First-principles data

compound, symmetry, case, method, remark, result
titanium at a Σ13 (431)[-111] symmetrical tilt grain boundary in body-centered cubic molybdenum, -, "substituting for Mo, 0.99 solute atoms per nm²", r2SCAN + Landauer transport, this method missed its lab check on pure metals' clean boundaries; the solute hardly binds there; the solute's site lies off the boundary plane; may not be converged, "solute contribution to the specific grain boundary resistance 0.015 fΩ m²; resistance-area product 0.826 fΩ m²; average electron reflection coefficient 49.4 %; area-normalised Landauer conductance, G/A 0.5988 ×10¹⁵ S/m²"
reaction Ru(EtCp)2* → Ru(cyclo[C(CHCH3)CHCHCHCH])(EtCp)* + H* on Ru(0001) precovered with 3.8 NH per nm², -, 1.59 nm² cell, harmonic transition-state theory on rev-vdW-DF2, "this method missed its lab check on clean surfaces' barriers; may be too fast, as any rise to the separated fragments isn't counted", log10 of the forward rate constant in s⁻¹ at 200 °C 7.4; log10 of the forward rate constant in s⁻¹ at 300 °C 8.4; log10 of the forward rate constant in s⁻¹ at 400 °C 9.1
low quartz (silica), -, "N atom occupying an O lattice site adjacent to an Al atom occupying a Si lattice site (NO–AlSi), charge 0, spin 1, about C1 symmetry, nucleus: Si with 3 O at 1.59 Å and 1 N at 1.77 Å, 1.77 Å from the atom with the most spin", r2SCAN on HSE06 geometries, the isotropic part lacks core polarization, ²⁹Si isotropic hyperfine coupling constant 30.6 MHz; ²⁹Si anisotropic HFCC A_aniso (A∥ = A_iso + 2A_aniso) -0.77 MHz
single Sn atom on suspended single-layer 1T-TiS₂ with one V_S in the top face, -, -, rev-vdW-DF2 on r2SCAN+rVV10 geometries, the same calculation in r2SCAN+rVV10 missed its lab check, "depth of the deepest binding site below the free-atom energy (positive if bound) 3.32 eV; relative energy of the permeation transition state (reference: isolated atom) -0.08 eV; relative energy of the deepest site (zero: adatom on pristine sheet) 0.21 eV; saddle-point energy for permeation through the sheet, relative to an adatom on the pristine sheet 3.44 eV"
gaseous WO2Me, -, name: methyldioxotungsten, ωB97X-D3(BJ), -, Hirshfeld charge of the tungsten atom 0.76 e; Hirshfeld charge per O atom -0.34 e; q_Hirshfeld(CH₃) -0.07 e; Hirshfeld spin on W 0.95; Hirshfeld ρs per O atom 0.01; methyl Hirshfeld spin population 0.02
amorphous HfO₂ with no terminating surface groups, -, "reaction Hf(NMe2)4 → Hf(NMe2)3* + NMe2* (Hf(NMe2)4 = tetrakis(dimethylamido)hafnium), 1.19 nm² cell", ωB97M-V//r2SCAN+rVV10, not checked against measurements; one patch of a glass that a learned potential made; other bonds change too, "E(adsorbed products) − E(separated reactants), with the surface annealed -4.81 eV"
InGaZnO4, P2/m, "Tc on Ga's site, with its cations ordered, net spin 1 μB at charge +3 and 2 μB at charge +2", r²SCAN, one charge would lose its carrier to a band; from an extrapolated curve; such values missed their lab check, "relaxation energy in charge state +3, from the equilibrium geometry of charge state +2 0.69 eV; Huang–Rhys factor in charge state +3, starting from the geometry of charge state +2 17"
cubic silicon, Fd-3m, "interstitial Ti at the 90° Shockley partial, Burgers vector 1/6⟨112⟩, line along ⟨110⟩, glide plane (111), core structure: glide set, with the double-period reconstruction, one defect per 15.4 Å of line", r²SCAN, this method missed its lab check, "Eb to the dislocation (Eb > 0 attractive), EF − E_VBM = 0.07 eV 0.42 eV; Eb to the dislocation (Eb > 0 attractive), EF − E_VBM = 0.59 eV 0.43 eV"